DFT results

We ran PBEsol+D3(BJ) on trigonal ordered In0.5Ga0.5S [P3m1] (using the InGaSe2 cell parameters) and found that its hole conductivity effective mass (directional harmonic mean) is 0.707 m_0.
When orthorhombic ordered Mn2Ga0.5In0.5 [Cmmm] is calculated with SevenNet-l3i5 (machine-learned potential) (remark: doubtful: it relaxed to a cell whose proportions differ from the given one's by over 8%; without LO-TO splitting), the top zone-centre optical mode is 237 cm-1.
We ran r2SCAN on orthorhombic Ag2MnGaSe4 [Ama2] (remark: doubtful: it includes the strain energy of another functional's geometry) and found that its formation enthalpy is -0.48 eV per atom.
We ran r2SCAN on Al2NbB4 [Immm] and found that its cell volume per atom is 9.6 Å^3/atom.
We ran PET-OMat-S (machine-learned potential) on tetragonal CsRb2MnO4 [I-4] (remark: without LO-TO splitting) and found that its top zone-centre optical mode is 723 cm-1.
We ran EV93 on monoclinic Si2H2Cl4 [P21/c] and found that its effective mass of electrons is 2.04 m_0.
We ran PBEsol+DMFT on tetragonal RuNi2Al3 [P4/mmm] and found that its maximum PM-phase persistent d-shell moment is 0.059 μ_B, its max. d-shell μ_inst is 1.344 μ_B and its ratio of the quasiparticle effective mass to the band mass is 1.145.
We ran HSE06 on tetragonal Au8Ag [I4/mmm] and found that its formation enthalpy is 0.00 eV per atom.
We ran LDA on tetragonal Mn8Sn [I4/mmm] (+2% [001] uniaxial strain, lateral dimensions fixed) and found that its calculated band gap Eg is 0.00 eV.
When orthorhombic Pb2CdSnS4 [Cmmm] is calculated with PET-MAD-S 1.6 (machine-learned potential), the bulk modulus B0 is 59 GPa.
We ran PBEsol on Pt3AgNi4 [P2/m] and found that its total magnetic moment per atom is 0.42 μ_B/atom.
We ran MACE-MPA-0 (machine-learned potential) on SrLi6Zn4 [P-6m2] (on the lattice of SrMg6Zn4) and found that its elastic tensor component C44 is 11.15 GPa, its isotropic Poisson ratio (VRH) is 0.235, its polycrystalline longitudinal elastic wave velocity vl is 3.152 km s⁻¹, its aggregate shear-wave velocity VS is 1.855 km s⁻¹ and its ΘD (elastic) is 219.8 K.